DFT (r2SCAN) predicts that an O vacancy near the interface of SiO2 on 4H-SiC(1-100) (5.5 Å into the amorphous SiO2 from interface 1, at a site bonded to 2 Si, Fermi level at the VBM of 4H-SiC, against O2 molecules) (remark: one site in one model; not checked against measurements) has a formation energy for a defect charge of +2 of 6.03 eV, a formation energy for a defect charge of +1 of 6.35 eV and a formation energy for a defect charge of 0 of 6.22 eV.
hybrid DFT (HSE06) predicts that a H–Sc defect pair (H_i–Sc_Hf) in monoclinic HfO2 (space group P21/c) (charge +1, spin 1/2, about C1 symmetry, nucleus: H with 1 O at 0.98 Å and 1 Sc at 2.27 Å, part of the defect, 2.67 Å from the atom with the most spin) has a ¹H A-tensor principal component of least magnitude of -1.76 MHz, a middle principal ¹H HFC value by magnitude of -3.78 MHz and a ¹H A-tensor principal component of greatest magnitude of 6.31 MHz.
DD-RSH-CAM gives Mn on the Zr site (MnZr) in HfZrO4 (space group Cmmm) (remark: less sure for a partly filled d or f shell; a charge may not be stable; the carriers may be the host's own; this method missed its lab check) an ε(+3/+2) − Ev of 1.01 eV, an Ec − ε(+3/+2) of 5.51 eV, an ε(+2/+1) − Ev of 1.04 eV, an Ec − ε(+2/+1) of 5.49 eV, an ε(+1/0) − Ev of 1.53 eV and an Ec − ε(+1/0) of 4.99 eV.
r2SCAN with semicore states predicts that a Zn atom (bonded to 4 O at 1.91 to 2.18 Å) in amorphous GaZnO_x (Ga/Zn = 1/5) (sample 4, generated by quenching, no defect introduced) (remark: such values missed their lab check; a learned potential made the glass; the sign means little, as η is near 1) has a ⁶⁷Zn NQCC (C_Q) of 25.7 MHz.